Calculated properties

Task: estimate the hybrid DFT (HSE06) result for trigonal Rh₃Ge₂ (P3̄m1, #164) (remark: without LO-TO splitting).
Answer: maximum zone-center phonon frequency (no LO-TO splitting) 266 cm^-1